LaO2Rb (R-3m, No. 166) by r2SCAN -> crystal density 5.38 g/cm^3, decomposition energy (negative if stable) -102 meV atom⁻¹, crystal binding energy relative to isolated atoms 5.42 eV/atom
NiAsSe3 (C2/m) by r2SCAN+rVV10 -> largest local moment 1.29 Bohr magnetons, net magnetization 0.00 T, FM stabilisation energy against the most favourable competing order -50 meV per magnetic atom
AlNi15Zn4 (P4/mmm, No. 123) by r2SCAN -> magnetic moment 0.34 μB per atom
LaMnO6RbW (P2_1, No. 4) by r2SCAN+U -> theoretical bandgap energy 2.40 eV
AsSbSe3 (Pnma, No. 62), Mo-for-As substitution by the study of a defect in HSE06 (with r2SCAN+rVV10's lattice and size correction) -> donor level below the CBM (HSE06) 0.72 eV, depth of the deepest CTL from the closest band edge (HSE06 hybrid functional) 0.27 eV
LaMgO6RuSr (Pc, No. 7), neutral O vacancy, O-rich conditions by r2SCAN -> defect formation enthalpy ΔHf 4.18 eV
Bi3S6Sc(11-20) (R-3, No. 148) by band alignment in G0W0 (on r2SCAN's bands) -> G0W0 ionization potential 6.18 eV, electron affinity χ at the G_0W_0 level 3.77 eV, G₀W₀ hole barrier Φh from Si at the lowest-energy surface 0.24 eV, lower of the G0W0 electron and hole injection barriers from silicon 0.24 eV, ΔEc relative to Si (G₀W₀, lowest-energy surface) 0.85 eV
MgO3Pb2(100) (Pnma, No. 62) by r2SCAN -> surface energy per unit area 0.39 J m⁻²